{"formula": "isolated surface vacancy on fcc-Ir(111)", "case": "ideal unreconstructed surface, larger cell, N_sites = 150", "xc": "RPBE", "remark": "the same calculation in r2SCAN missed its lab check on pure metals' adatoms", "migration energy [eV]": 1.89}